Simulation summary

cubic Pt₃V (space group #221) by PBEsol => DOS near EF (about ±0.2 eV) 1.070 states/eV per atom, mean Fermi velocity ⟨vF⟩ 2.685 10⁵ m/s, spin polarization near the Fermi level 72.82 %, max. atomic spin moment ms 1.363 μ_B; vs measured: Pt3V (phase not stated): ordered moment = 1 μB (for V, 1.7 K, atomically ordered)
monoclinic ordered W₀.₅Mo₀.₅Ge₀.₅Si₁.₅ (space group #8) by rSCAN => DOS near EF (about ±0.2 eV) 0.077 states/eV per atom
orthorhombic NbO₄W (space group #65) by PBE => DOS near EF (about ±0.2 eV) 0.501 states/eV per atom
TiWRh2 (space group P4/mmm), +1.6% biaxial strain in the (001) plane by TPSS => DOS near EF (about ±0.2 eV) 0.890 states/eV per atom, mean Fermi velocity ⟨vF⟩ 3.651 10⁵ m/s